DFT results

DFT (PBEsol) gives B2 NiAl (ε_[001] = +1.2%, uniaxial) a lowest optical phonon frequency at Γ (imaginary shown as negative) of 301.1 1/cm.
PET-OMat-S (machine-learned potential) predicts that rhombohedral AlGaS3 (R3c) has a lowest optical phonon frequency at Γ (imaginary shown as negative) of 99.56 1/cm.
DFT (PBEsol) predicts that InC (P63mc) has a lowest optical phonon frequency at Γ (imaginary shown as negative) of 76.68 1/cm.
MACE-MPA-0 (machine-learned potential) gives hexagonal Zr2SiO3 (P-6m2) (remark: doubtful: it relaxed to a cell whose proportions differ from the given one's by over 8%) a lowest optical phonon frequency at Γ (imaginary shown as negative) of -44.85 1/cm.
DFT (r2SCAN) predicts that β-LiAl (Fd-3m) has a lowest optical phonon frequency at Γ (imaginary shown as negative) of 274.2 1/cm.
PET-MAD-S 1.6 (machine-learned potential) gives tetragonal NaInTe2 (I4/mcm) a lowest optical phonon frequency at Γ (imaginary shown as negative) of 48.14 1/cm.
SevenNet-0 (machine-learned potential) gives IrCo3Si4 (R3) (+1% uniaxial strain along [0001]) a lowest optical phonon frequency at Γ (imaginary shown as negative) of 113.1 1/cm.
DFT (PBE) predicts that tetragonal ordered Ba0.5Sr0.5Cl2 (P4/mmm) has a lowest optical phonon frequency at Γ (imaginary shown as negative) of 66.78 1/cm, an ε∞ (isotropic average) of 2.885, a directionally averaged long-wavelength refractive index of 1.698 and a ne − no of 0.006.